Simulation summary

Within DFT (r2SCAN), an In atom (neighbours O at 2.04, 2.14, 2.28, 2.41 and 2.58 Å; H at 1.78 Å; nearest metal In at 3.14 Å; 1.78 Å from the defect) at an O vacancy holding one H (charge -1; as H on metal; the missing O was bonded to 2 In and 1 Zn; nearest metals Zn at 1.4 Å, Ga at 1.5 Å, In at 2.4 Å, Zn at 2.9 Å and Zn at 3.5 Å) in InGaZnO₄ (amorphous, quench rate = 3 K/ps) (remark: such values missed their lab check, which had only other elements; a learned potential made the glass; metals trap two of the electrons, and in HSE06 such forms are almost never as stable as charge +1) is found to have a QCC C_Q for In-115 of -326 MHz and an asymmetry parameter η of the electric field gradient tensor of 0.81.
Within DFT (r2SCAN), an In atom (bonded to 4 O; to 5 O without the defect; 2.62 Å from the defect) at an O vacancy holding two H (charge +2; as one H on metal and a hydroxyl; the missing O was bonded to 3 In and 1 Ga; nearest metals Ga at 1.7 Å, In at 2.3 Å, In at 2.6 Å, In at 2.9 Å and In at 3.3 Å) in amorphous In-Ga-Zn-O (In:Ga:Zn = 3:1:1) (remark: such values missed their lab check, which had only other elements; a learned potential made the glass) is found to have a QCC C_Q for In-115 of 235 MHz and an asymmetry parameter η of the electric field gradient tensor of 0.62.